compound & space group & system & functional & remark & result \\
\hline
exchange reaction H2O2 + [NbO(O2)2(H2O)2]⁻ ⇌ H2O + [Nb(O2)3(H2O)2]⁻ in aq. solution & - & ligand, in any protonation state: peroxide & ωB97M-V/C-PCM//B3LYP-D4 with no outer waters & not checked against measurements, and ωB97M-V/SMD's mean absolute error on binding constants is 9.3 log units & log10 of the equilibrium constant at 25 °C 3.9 \\
silicon-rich hydrogenated amorphous silicon nitride (SiN:H) with 13% H (modelled as Si52N56H16) & - & reaction Si-H + HCl → Si-Cl + H2 of one molecule with one Si-H bond, at one 1.5 Å bond picked for a low transition state and for a low product, with the attacked Si bonded to 1 H, 2 N and 1 Si, and the leaving H to 1 Si & PBE0-D3(BJ) on r²SCAN+rVV10 geometries & barely checked against measurements; the glass is a bond-switching model; probably about 0.2 eV too low, to judge by coupled cluster on molecules & transition-state energy (relative to the free gas and the empty glass) 0.18 eV; activation barrier (from the molecule's lowest state beside the bond) 0.59 eV \\
Al_Mg-doped MgZnO2 (Pmc21) at 12.5% site fraction, 2.6×10²¹ Al/cm³ & - & ordered alloy, periodic dopants in charge state q = 0, undoped lattice parameters from r2SCAN, w/o SOC & LAK on r²SCAN geometries & the same calculation in HSE06 missed its lab check & computed change in the band gap on doping (between the host-like band edges) -0.053 eV \\
ZrSiO4 & I41/amd & Sb migration by the interstitial mechanism, path: the lowest for long-range travel along one line, charge +3 & HSE06 & not checked against measurements & migration barrier 1.88 eV; migration volume (positive if pressure raises the barrier) -1.7 Å³; slope of the migration barrier with tensile biaxial strain in the (001) plane 8 meV/%; slope of the migration barrier with tensile strain under uniaxial stress along [100] 4 meV/% \\
amorphous ZnSnO3 & - & reaction Zn-O + NH3 → Zn-NH2 + H-O of one molecule with one Zn-O bond, at one 1.96 Å bond picked for a low product, with the attacked Zn bonded to 4 O, and the leaving O to 3 Zn and 1 Sn at angles of 98°, 109° and 148° to the bond & r²SCAN+rVV10 & a learned potential made the glass; other bonds change too; includes a lasting rearrangement of the glass & zero-point correction to the energy of the molecule beside the bond before it reacts (relative to the free gas and the empty glass) 0.14 eV \\
activated complex through which W(CH3)6 and AlH3 exchange ligands in the gas phase to form WH(CH3)5 and AlH2(CH3) & - & singlet channel, step 1 out of 2 & ωB97X-V & - & Al-C distance (bond that the reaction forms) 2.61 Å; Al-C Mayer bond order (bond that the reaction forms) 0.19 \\
zinc-blende GaP & - & S atom occupying a P lattice site (S_P), lowest-energy structure taken separately for each charge & DD-r²SCAN & not checked against measurements & relaxation volume (charge +1, Fermi level at the valence band top) 2.0 Å³; relaxation volume (charge +1, Fermi level at the conduction band bottom) -0.8 Å³; slope of the formation energy with tensile biaxial strain in the (001) plane (charge +1, Fermi level at the valence band top) -13 meV/%; slope of the formation energy with tensile strain under uniaxial stress along [110] (charge +1, Fermi level at the valence band top) -7 meV/% \\
zinc-blende GaAs & F-43m & C on As's site next to Ga on As's site, charge -1, Cs symmetry, local vibrational mode: the 2nd highest of 3 & r2SCAN & the structure may be metastable in r2SCAN; may depend on the cell's size and k-points & share of the mode's kinetic energy (on the defect's C) 0.93; share of the mode's kinetic energy (on a Ga 2.04 Å from the defect's C) 0.02; angle of the motion from a ⟨100⟩ direction (for the defect's C) 7 degrees \\
an interstitial N2 molecule in amorphous In-Zn oxide (In:Zn = 1:1) & - & mean over sites beside voids & r2SCAN & a learned potential made the glass; not checked against measurements; a lower hop is often missed; one hop doesn't show how mobile it is & lowest single-hop barrier (charge 0, N2 moves to another place) 1.62 eV \\
ferroelectric orthorhombic HfO2 & - & Zr–O complex (Zr_Hf–O_i), charge -1, spin 1/2, about C1 symmetry, nucleus: O with 3 Hf at 2.05 to 2.15 Å, 2.48 Å from the atom with the most spin & HSE06 & this charge is never the stable one; the electron may be partly the host's own & net p spin on the atom (in its PAW sphere) 0.025 electrons \\
amorphous In-Zn-O with In:Zn = 5:1 & - & O atom (neighbours In at 2.10 Å (which has 5 O), In at 2.14 Å (5 O), In at 2.20 Å (5 O), In at 2.55 Å (7 O)), defect-free quenched configuration #3, spectral broadening 1 eV, measured ZnO peak used as the energy calibration standard & r²SCAN with a full core hole & not checked against measurements; a learned potential made the glass & peak cross-section of the O K-edge absorption (1st of 2 peaks) 1.13 Mb; peak cross-section of the O K-edge absorption (2nd of 2 peaks) 0.87 Mb \\
Mo & Im-3m & cleavage through a sheet of Ir on Mo sites in the (100) plane, Ir coverage 2.52 atoms nm⁻² or 1 per 4 primitive 1×1 cells, no net cell charge, cleavage through a 1.58 Å interlayer gap & r2SCAN & r2SCAN probably overstates the clean faces' magnetism & rigid separation energy (rigidly separated, far apart) 6.995 J/m² \\